At the DFT (r2SCAN) level, SrCaZrRuO₆ (I4̄) (remark: doubtful: it includes the strain energy of another functional's geometry) shows a mixing energy relative to Sr₂ZrRuO₆ and Ca₂ZrRuO₆ in the I4/m structure of 5.116 meV/atom.